DFT results

| compound | symmetry | case | functional | remark | result |
|---|---|---|---|---|---|
| B2 AlPd | No. 221 | - | MS2 | - | average volume per atom 14.1 A^3/atom |
| smithsonite (ZnCO3) | - | (11-20) plane strained biaxially by -3% | TASK | - | computed E_gap 5.16 eV |
| Ag2SnSb | R-3m | - | WC | doubtful: it includes the strain energy of another functional's geometry | enthalpy of formation 0.13 eV/atom |
| AgPdY2 | No. 225 | - | PBEsol | - | density of states within about 0.2 eV of the Fermi energy 0.720 states/eV per atom; average Fermi velocity 5.108 10⁵ m/s; Hill-averaged shear modulus G_H 29.91 GPa; E_Hill 80.55 GPa; C11 122.2 GPa; C12 70.13 GPa |
| KNaO | No. 160 | - | PBEsol | - | enthalpy of formation -1.11 eV/atom |
| FeVF6 | No. 148 | (0001) in-plane biaxial strain of +2%, no out-of-plane cell relaxation | r²SCAN | - | largest on-site spin moment 4.099 Bohr magnetons |
| CuAuCs2Se2 | No. 12 | - | LDA | - | enthalpy of formation -0.72 eV/atom |
| LiCsGeF6 | No. 149 | (0001) plane strained biaxially by -1.5% | PBEsol | - | strain energy E_s 1.229 meV atom⁻¹; avg. in-plane stress (+ = tension) -0.803 GPa |
| Ga2SrSe2Te2 | No. 66 | - | PET-OMAD-S (machine-learned potential) | - | Hill-averaged shear modulus G_H 17.24 GPa; E_Hill 42.98 GPa; isotropic Poisson ratio (VRH) 0.247; longitudinal sound speed in the polycrystalline material 3.141 km s⁻¹; v_t (polycrystal) 1.821 km s⁻¹; elastic Debye temperature θ_D 195.3 K |
| BiRuNb | No. 216 | - | PBEsol | - | average volume per atom 20.2 A^3/atom |
| Al2BP2As | No. 119 | uniaxial ε_[100] = +2%, ε_⊥ = 0 | M08-SO | - | computed E_gap 3.55 eV |
| 2H-WTe2 | - | under uniaxial strain of -0.8% in the [0001] direction | vdW-DF-cx | without LO-TO splitting | highest phonon wavenumber at q = 0 (without LO–TO splitting) 249 cm-1 |
| Al5AgTi | No. 123 | - | EAM (force field) | - | Hill-averaged shear modulus G_H 25.93 GPa; E_Hill 70.64 GPa; C11 107.8 GPa; C12 71.59 GPa; C13 74.90 GPa; C33 112.2 GPa |
| CdBeSSe | P3m1 | - | r²SCAN | without LO-TO splitting | highest phonon wavenumber at q = 0 (without LO–TO splitting) 610 cm-1 |
| In3Te4 | R-3m | - | r2SCAN+D3(BJ) | without LO-TO splitting | highest phonon wavenumber at q = 0 (without LO–TO splitting) 159 cm-1 |
| Au4Se4Br3F | No. 1 | - | PBEsol | - | bulk modulus B 15 GPa |